Computed values

Calculations on vacancy-mediated migration of Pd in Al3Sc (Pm-3m) (occupying the Al lattice site, associated with a missing Al atom) with r2SCAN meta-GGA yield a Bader charge of Pd (at the transition state) of -2.39 e, a magnetic moment of Pd (at the transition state) of 0.0 μB, a relaxation volume (at the transition state) of 3.5 Å³, a shortest Pd-Al distance (at the transition state) of 2.40 Å and a shortest Pd-Sc distance (at the transition state) of 3.01 Å.